DFT results

hexagonal pentatitanium trisilicide (Ti5Si3) (space group P63/mcm, #193), Mo diffusing interstitially by PBEsol on r2SCAN geometries (remark: not checked against measurements; a lower, disordered structure isn't counted) -> ΔE (true interstitial − most stable form, on a host atom's site) 0.15 eV